Computed values

## SrCaIrO6 in P-31c, 193Ir Mössbauer spectrum
r2SCAN meta-GGA results
δ$_{IS}$ (Ir, rel. to Ir metal): 2.44 mm/s

## Sc3Ag2Ga4 in C2/m
r2SCAN meta-GGA results
real part of the relative permittivity at 633 nm: -0.33
imaginary dielectric function ε$_{2}$(633 nm): 17

## C$_{10}$H$_{8}$CdCl$_{4}$N$_{2}$ in P2$_{1}$/c
HSE06 hybrid DFT results
calculated minimum direct band gap: 4.89 eV
calculated energy gap including spin-orbit interaction: 4.69 eV

## C$_{5}$HN$_{7}$ in P2$_{1}$/c
r²SCAN+rVV10 results
n(C 2p) per atom summed over filled states: 2.1
VBM-referenced center of mass of the occupied C 2p partial DOS: -5.17 eV
n(H 1s) per atom summed over filled states: 0.5
VBM-referenced center of mass of the occupied H 1s partial DOS: -8.97 eV
n(N 2p) per atom summed over filled states: 3.2
VBM-referenced center of mass of the occupied N 2p partial DOS: -4.54 eV

## WCo2Rh in Cmcm
r2SCAN meta-GGA results
bulk modulus: 263 GPa

## Zn$_{5}$Pt$_{2}$Ti$_{4}$ in P2/m
r2SCAN meta-GGA results
saturation magnetisation μ_0M_s: 0.005 T
P(E$_{F}$): 3 %

## In$_{2}$Ir$_{2}$Ba in I4/mmm
r2SCAN meta-GGA results
volume per atom: 23.5 Å3/atom

## CrIn$_{2}$F$_{5}$ in P$\bar{1}$
r²SCAN+U results
elastic constant C$_{24}$: -0.7 GPa
elastic constant C$_{25}$: -0.8 GPa
elastic constant C$_{26}$: -13.9 GPa
elastic constant C$_{34}$: -1.8 GPa
elastic constant C$_{35}$: 0.1 GPa
elastic constant C$_{36}$: 3.1 GPa

## Bi$_{4}$ScY$_{2}$Ca in P2/m
r²SCAN+rVV10 results
mean imaginary part of the interband dielectric function from 800 to 2500 nm: 15

## Sc$_{2}$SbSe in Pnma
r2SCAN meta-GGA results
n(Sc 3d) per atom summed over filled states: 1.8
Sc 3d-band center vs. E$_{F}$ (occupied states): -2.74 eV
n(Sb 5s) per atom summed over filled states: 1.6
Sb 5s-band center vs. E$_{F}$ (occupied states): -9.91 eV
n(Sb 5p) per atom summed over filled states: 4.1
Sb 5p-band center vs. E$_{F}$ (occupied states): -2.96 eV

## TlSmSiSe4 in P21/m
r²SCAN+rVV10 results
remark: 4f levels left out
calculated minimum direct band gap: 2.13 eV
calculated energy gap including spin-orbit interaction: 2.01 eV
calculated min. direct gap (incl. SOC): 2.01 eV

## triclinic AgSeO4 in #2
r2SCAN meta-GGA results
elastic constant C$_{45}$: 8.4 GPa
elastic constant C$_{46}$: -13.7 GPa
elastic constant C$_{56}$: -8.5 GPa